First-principles data

r²SCAN run on Ba2Rh12Sb7 (P-6) finished: r.m.s. velocity on the Fermi surface = 1.52 10⁵ m/s, plasma frequency along the a axis = 1.35 eV, intraband plasma frequency for b-axis polarisation = 1.35 eV, plasma frequency along the c axis = 1.89 eV
r²SCAN run on ErAuAl4Si2 (R-3m) finished: r.m.s. velocity on the Fermi surface = 8.50 10⁵ m/s
r²SCAN run on γ2-Mn5Al8 (R3m) finished: r.m.s. velocity on the Fermi surface = 1.85 10⁵ m/s, plasma frequency along the a axis = 1.67 eV, intraband plasma frequency for b-axis polarisation = 1.67 eV, plasma frequency along the c axis = 1.50 eV
r²SCAN run on Ni6GaSi (P4/mmm) finished: r.m.s. velocity on the Fermi surface = 2.05 10⁵ m/s, plasma frequency along the a axis = 2.69 eV, intraband plasma frequency for b-axis polarisation = 2.69 eV, plasma frequency along the c axis = 2.55 eV
r²SCAN run on MnAl2 (P4/mmm) finished: r.m.s. velocity on the Fermi surface = 4.04 10⁵ m/s, plasma frequency along the a axis = 4.03 eV, intraband plasma frequency for b-axis polarisation = 4.03 eV, plasma frequency along the c axis = 3.61 eV
r²SCAN run on YCu4Si3 (P4/mmm) finished: r.m.s. velocity on the Fermi surface = 8.37 10⁵ m/s, plasma frequency along the a axis = 6.40 eV, intraband plasma frequency for b-axis polarisation = 6.40 eV, plasma frequency along the c axis = 5.27 eV
r²SCAN run on Sc3Ni2 (R-3) finished: r.m.s. velocity on the Fermi surface = 1.28 10⁵ m/s, plasma frequency along the a axis = 1.61 eV, intraband plasma frequency for b-axis polarisation = 1.61 eV, plasma frequency along the c axis = 1.98 eV
r²SCAN run on MnP-type NiSi (Pnma) finished: r.m.s. velocity on the Fermi surface = 7.44 10⁵ m/s, plasma frequency along the a axis = 5.71 eV, intraband plasma frequency for b-axis polarisation = 5.49 eV, plasma frequency along the c axis = 5.06 eV